InNb6Mo (Pm-3, no. 200) by DFT (PBEsol) => lowest zone-centre optic mode frequency (negative when imaginary) 109.9 1/cm, electron-phonon interaction constant lambda 0.469, conduction-electron mean free path at 300 K 3.356 nm
pyrite-type MgO2, +3% uniaxial strain along [001], other dimensions held by WC => lowest zone-centre optic mode frequency (negative when imaginary) 210.6 1/cm
RbIF6 (R-3), on the lattice of CsIF6 by r2SCAN meta-GGA => lowest zone-centre optic mode frequency (negative when imaginary) -88.89 1/cm, mean electronic dielectric constant ε∞ 2.186, long-wavelength index of refraction (isotropic average) 1.478, optical birefringence (extraordinary minus ordinary) 0.022
ZnTe (P6422, no. 181), +0.75% uniaxial strain along [0001] by r2SCAN meta-GGA => lowest zone-centre optic mode frequency (negative when imaginary) 51.94 1/cm
AlCuCoW (P4mm, no. 99) by PET-OMat-S (machine-learned potential) => lowest zone-centre optic mode frequency (negative when imaginary) 140.6 1/cm
VRe2 (I4/mmm) by BEEF-vdW => lowest zone-centre optic mode frequency (negative when imaginary) 143.3 1/cm
NiAs-type CuSn, +2.4% biaxial strain in the (10-10) plane, other dimensions held by PET-OMAD-S (machine-learned potential) => lowest zone-centre optic mode frequency (negative when imaginary) 103.1 1/cm
antiperovskite Sr3PbO (Pm-3m), +2% biaxial strain in the (110) plane by r2SCAN meta-GGA => lowest zone-centre optic mode frequency (negative when imaginary) 56.58 1/cm